substitutional Re on the Ni site in amorphous Ni50Ta50, mean over sites | RPBE on r2SCAN geometries (remark: not checked against measurements; a learned potential made the glass; only 2 sites gave a value; sites were chosen for an easy hop of the host's atom) | defect-pair binding energy with a neighbouring V_Ni (positive: attractive, negative: repulsive) 0.22 eV | activation barrier for a jump into an adjacent vacant Ni site 1.33 eV
Sn-substituted AlP (F-43m, 3.12% Sn occupancy on the Al site, 7.6×10²⁰ cm⁻³), periodic array of neutral dopants, at the undoped r2SCAN lattice, no spin-orbit coupling | TASK on r2SCAN geometries (remark: not checked against measurements) | EF − EC 0.341 eV
isolated slab with 6 metal-atom layers built from bulk ferroelectric Pca21 Hf0.5Zr0.5O2 in the (001) orientation, polar axis c, Hf and Zr in alternate planes, 1×2 cell, with 2 × (OH⁻ added on the positive face and H⁺ added on the negative face), doped with 2 Lu for Hf and 1 O vacancy per 53 Å² cell, dopants in the outermost cation layer at the polarization's negative face | PBEsol on r2SCAN+rVV10 geometries (remark: not checked against measurements) | lutetium dissolution energy (bixbyite Lu2O3 in, monoclinic HfO2 out) -0.277 eV per Lu
amorphous Ga2O3, Ga atom (bonded to 5 O; 2.38 Å from the defect) at interstitial H (charge -1; as a hydroxyl; nearest metals Ga at 2.4 Å, Ga at 2.4 Å, Ga at 2.5 Å, Ga at 3.0 Å and Ga at 3.2 Å) | LAK on r2SCAN geometries (remark: such values missed their lab check; a learned potential made the glass; metals trap two of the electrons) | ⁷¹Ga NMR quadrupolar coupling parameter C_Q -8.5 MHz
an extra Ir atom in amorphous Na2Si2O5, charge 0, mean over cells' lowest sites | r2SCAN (remark: this method missed its lab check; a learned potential made the glass) | distance from Ir to its nearest neighbor 1.96 Å
reaction TiCpCl3* → TiCpCl2* + Cl* on Si/Ti-terminated Ti5Si3(0001) | harmonic transition-state theory on RPBE//rev-vdW-DF2 (remark: the program warned about an electronic state; an adsorbate's ring lies on the surface, and has nearly left its metal; the path may rise further; it probably has a faster way to split; only an estimate, as no saddle converged) | log10(k_rev/s⁻¹) at 300 °C, per site at unit coverages -3.7
bare (1-102)-oriented α-Al2O3 substrate, ordered monolayer of the amine C10H6F17N (R-NH2 → RNH2*, R = 1H,1H,2H,2H-perfluorodecyl) | r2SCAN+rVV10 on rev-vdW-DF2 geometries (remark: this kind of calculation missed its lab check) | surface coverage that minimizes the energy per molecule (out of 2.05, 2.74 and 3.08) 2.05 molecules/nm²
Cl-covered Si0.5Ge0.5(100) surface (2×1, 1 Cl on each dimer atom), etch step (*Ge)(*Si)GeCl2 → the surface without it + GeCl2(g) (GeCl2 leaving; once the site has reacted with 1 HCl), at the Ge that starts bonded to Cl at 2.17, Cl at 2.18, Si at 2.41 and Ge at 2.45 Å, whose 2.41 Å bond breaks, whose 2.45 Å bond breaks, 1.22 nm² cell | r2SCAN+rVV10 (remark: includes the strain of a crowded layer; one random arrangement of the alloy) | ΔZPE‡ -0.05 eV | zero-point correction to the reaction energy to the separated products -0.08 eV
t-phase HfO2 (P42/nmc) doped with 12.5% La on the cation sublattice and charge-balanced by 3.12% O-site vacancies, with neighbouring-site clustering of the dopants, stress-free, Hf28La4O62 cell | r2SCAN+rVV10 (remark: this method missed its lab check; the polar phase is strongly distorted; the tetragonal cell is distorted, and is tetragonal only on average) | energy referenced to the polar Pca21 structure -16.1 meV per formula unit
HfO2, recoiling Hf atom, monoclinic baddeleyite structure, axes a < b < c, β = 99°, bonded to 7 O, 192-atom cell at 0 K, kicked along [0.39 -0.19 -1], 57° from pointing at a bonded neighbour, on a line that passes 1.2 Å from the O atom 3.5 Å ahead | r2SCAN molecular dynamics (remark: this method missed its lab check in oxides; may be off, as a trajectory didn't conserve energy well) | threshold displacement energy for any permanent damage 41.0 eV | threshold displacement energy for Frenkel pair formation (not necessarily involving the struck atom) 44.8 eV
all-amorphous HfO2-on-InGaZn4O7 stack, model's 11 O atoms bonded to two Hf and one Zn in the amorphous HfO2 in a stack | PBEsol on HSE06 geometries (remark: atoms' shifts narrowly missed their lab check; one small model of the interface) | mean O 1s chemical shift (initial state) from the average binding energy in the bulk-like region of the amorphous HfO2 -0.01 eV | initial-state O 1s XPS shift (minimum, referenced to the average peak position inside the amorphous HfO2 film) -0.69 eV | upper end of the range of initial-state O 1s binding-energy shifts from the average line inside the a-HfO2 0.36 eV
OH/H-terminated Si(100)-(2×1) (one of each per dimer, all OH on the same side of the dimer row), band of the antisymmetric Mo-O stretch of O bonded to Mo (one mode per cell) at the reacting site after the step O-H* + O-MoO2Cl* → (O)2MoO2* + HCl (earlier: MoO2Cl2 binds at O-H and loses Cl as HCl), 1.2 nm² cell | rev-vdW-DF2 (remark: not checked against measurements; the product may have lower forms) | infrared intensity per cell for polarization perpendicular to the surface 55 km/mol
gaseous MnCp(C2Me2), name: (2-butyne)(cyclopentadienyl)manganese | ωB97M-V//ωB97X-D3(BJ) (remark: not checked against measurements; a ground state's spin is unsure) | adiabatic EA 0.08 eV
Pt interface diffusion at the Cu(111) ∥ TaN(0001) CSL interface (WC-type TaN, Ta termination), matched at 4:3 surface cells, rotated by 30°, TaN strained by -0.6% and -0.6% | PBEsol (remark: the same calculation in r2SCAN missed its lab check; an idealized interface) | relative stability of substitutional Pt (energy above the lowest-energy Pt state there) 0.00 eV | energy of the Pt–vacancy complex on Cu sites above the most stable Pt configuration there 0.58 eV
wz-AlN:Ca,Ti with 8.33% Ca and 8.33% Ti as percentages of all cation sites, (0001) film at +3% biaxial strain, one quasi-random Al40Ca4Ti4N48 cell, lowest unconstrained path found for polarization reversal in 48 formula units | HSE06 on r2SCAN+rVV10 geometries (remark: not checked against measurements) | ferroelectric switching barrier 58.6 meV per formula unit
MoC (molybdenum monocarbide) (No. 187), point defect Pd_i | r2SCAN (remark: not checked against measurements; it pushes an atom of C off its site) | E_sol(Pd) vs. bulk Pd 9.56 eV
bare amorphous InGaZnO4, one impact of a neutral 25 eV H atom, incident along the normal, aimed at a point 0.1 Å from the highest In atom, on a line that passes 1.69 Å from O at the top and 0.10 Å from In 1.2 Å below the top, slab at 0 K, depths below the host's highest atom, negative above it | r2SCAN molecular dynamics (remark: the pseudopotentials make the closest collision's repulsion too high; one trajectory, not a mean; a learned potential made the glass) | kinetic energy of the substrate at t = 0.1 fs 0.00 eV | kinetic energy of the substrate at t = 1 fs 0.00 eV | kinetic energy of the substrate at t = 1.9 fs 0.00 eV | kinetic energy of the substrate at t = 2.9 fs 0.00 eV | kinetic energy of the substrate at t = 3.8 fs 0.02 eV | kinetic energy of the substrate at t = 4.4 fs 0.21 eV
Ru-Ti compound RuTi (No. 221), one Cl atom captured by the Ru monovacancy | RPBE on rescaled r2SCAN geometries (remark: not checked against measurements) | base-10 logarithm of the number of vacancies per host atom needed to bind half of the chlorine atoms at 100 °C -58.7 | base-10 logarithm of the number of vacancies per host atom needed to bind half of the chlorine atoms at 400 °C -33.0 | base-10 logarithm of the number of vacancies per host atom needed to bind half of the chlorine atoms at 800 °C -21.1
Pt (Fm-3m), S on Pt's site at the top of the slip by 1/6[11-2] on (111) | r2SCAN (remark: not checked against measurements; a lower structure may be missing) | segregation energy at the site closest to the fault plane (negative = bound) -0.309 eV | Δγ per 1% of sites (dilute random solution estimate) -20.0 mJ/m²
wurtzite gallium nitride (No. 186), Be_Ga-Be_Ga complex, charge -1, spin 1/2, about Cs symmetry, nucleus: Be with 4 N at 1.77 to 1.83 Å, part of the defect, 1.77 Å from the atom with the most spin | DD-PBE0 on HSE06 geometries | isotropic part of the beryllium-9 hyperfine coupling tensor 4.03 MHz | ⁹Be anisotropic hyperfine parameter b (A∥ = a + 2b) -1.09 MHz | CQ(⁹Be) 0.25 MHz | atomic spin population (Voronoi partitioning) -0.005 electrons
(2×2) phase of fcc-site O on Ir(111) at 1/4 ML coverage, surface Ir atom (bonded to 9 Ir, and to N of the adsorbate; 1.1 Å below the adsorbate-free surface's top heavy atom) beside reacted SiH3(NMe2) (split into C2H7NSi (on Ir and O), H (on Ir) and OH (with O from the slab, with no bond to the surface)), coverage 0.98 per nm² | r2SCAN+rVV10 (remark: other products may be lower) | d_min(Ir–Ir) 2.66 Å | largest bonded Ir–Ir distance 2.77 Å | iridium–nitrogen bond distance to the adsorbate 2.20 Å
amorphous phase of La2Si2O7, one Ar atom, at one cell's lowest site, centred 2.22 Å from the nearest atom of the undisturbed glass, closest contact Ar to O 2.84 Å | rev-vdW-DF2 on r2SCAN+rVV10 geometries (remark: not checked against measurements; a learned potential made the glass; bonds of the glass change) | gas insertion energy E_ins (w.r.t. the free gas, negative for binding) 0.45 eV
Ga-doped rocksalt ZnO with Ga on 4.17% of cation sites and charge-compensating cation vacancies on 2.08%, stress-free, one quasi-random Zn45Ga2O48 cell | r2SCAN+rVV10 (remark: this method missed its lab check) | ΔE relative to wurtzite 125.1 meV per formula unit
gaseous La2(C4H14NSi2)6 in the saturated vapor over solid La2(C4H14NSi2)6 (C4H14NSi2 has SMILES C[SiH](C)[N-][SiH](C)C), molecular crystal, space group P-1, 2 formula units per primitive cell | rev-vdW-DF2 (remark: this method missed its lab check on differences between like compounds; melting and decomposition are ignored; this method overstates metal-organics' vapor pressures, on average over tenfold; this functional's sublimation energies depend on the pseudopotentials) | mol. frac. at temp. where VP is 1 Torr 7.5e-06
reaction Co(Me-amd)2* + O* → Co(Me-amd)* + CH3NC(CH3)(O)NCH3* on Co(0001), Me-amd: N,N'-dimethylacetamidinate | rev-vdW-DF2 (remark: this method puts whole depositions too far uphill) | reaction energy at infinite separation of the adsorbed species 1.41 eV
Nb (niobium) (No. 229), self-supporting film (orientation (110), thickness 3.99 nm), 17 atomic layers, 300 K, current along [001] | PBEsol + non-self-consistent spin-orbit coupling on rescaled r2SCAN geometries (remark: not checked against measurements; a lower magnetic state may have been missed) | Sharvin conductance per unit width with EF shifted by -0.2 eV 100 G₀/nm | Sharvin conductance per unit width with EF shifted by -0.1 eV 96.7 G₀/nm | Sharvin conductance per unit width with EF shifted by +0.1 eV 83.6 G₀/nm | Sharvin conductance per unit width with EF shifted by +0.2 eV 77.2 G₀/nm
cristobalite-like germanium diselenide (No. 122), point defect Pt_Ge | DD-RSH-CAM | minimum Pt–Se interatomic distance in charge state -2 2.44 Å | displacement of Pt from the lattice site in charge state -2 0.03 Å | minimum Pt–Se interatomic distance in charge state -3 2.43 Å | displacement of Pt from the lattice site in charge state -3 0.62 Å | minimum Pt–Se interatomic distance in charge state -4 2.45 Å | displacement of Pt from the lattice site in charge state -4 0.81 Å
zinc-blende aluminum phosphide, point defect B_P, neutral, 2 unpaired electrons, 1e20 defects/cm³ | r2SCAN + T-matrix and Boltzmann transport (remark: this method missed its lab check; leaves out scattering by the defect's spin or reorientation; rough, as its electronic state depends on the k-points) | κ_lat at 300 K with the defects modeled as pure mass disorder 89.2 W/m·K | lattice thermal conductivity κL at 300 K including only the force-constant perturbation of the defect 44.7 W/m·K
zinc-blende indium arsenide, point defect Al_i, charge +3 | HSE06 | isotropic on-site force constant of Al 6.4 eV/Å²
ZnO (space group P63mc) with 1.39% Ca occupancy of the Zn sites (5.9×10²⁰ Ca atoms per cm³), periodic array of neutral dopants, at the undoped r2SCAN lattice, no spin-orbit coupling | TASK on r2SCAN geometries (remark: not checked against measurements) | electron–dopant coupling strength (RMS matrix element × cell volume, Δk = 0.40 Å⁻¹, 0.54 eV from the CB edge) 59 eV Å³
reaction SiH2Cl2* → SiH2Cl* + Cl* on Ni-terminated δ-Ni2Si(100) (axes b < a < c) precovered with 5.7 Cl per nm², 1.05 nm² cell | harmonic transition-state theory on r2SCAN+rVV10//rev-vdW-DF2 (remark: the same calculation in rev-vdW-DF2 missed its lab check on clean surfaces' barriers; the layer rearranges into a higher form than its reference, and a lower one may exist; the barrier may be too high, as the path starts above the reactants' lowest state) | lg(k_fwd/s⁻¹) at 200 °C 3.8 | lg(k_fwd/s⁻¹) at 300 °C 5.4 | lg(k_fwd/s⁻¹) at 400 °C 6.5
α-quartz germanium dioxide, F_O-V_O complex, in its lowest form at each charge | HSE06 (remark: not checked against measurements) | change in charged-state formation energy at EF = VBM, q = +1, hydrostatic ΔV/V = -1.5% -40 meV | change in charged-state formation energy at EF = VBM, q = +1, hydrostatic ΔV/V = +1.5% 38 meV | formation energy at -2% (001) biaxial strain relative to the unstrained crystal, charge state +1, Fermi level at the valence band maximum -88 meV | formation energy at +2% (001) biaxial strain relative to the unstrained crystal, charge state +1, Fermi level at the valence band maximum 106 meV | strain-induced shift in formation energy for the lowest-energy defect orientation, uniaxial stress along [100], -1% strain, q = +1, EF = E_VBM -41 meV | strain-induced shift in formation energy for the lowest-energy defect orientation, uniaxial stress along [100], +1% strain, q = +1, EF = E_VBM 4 meV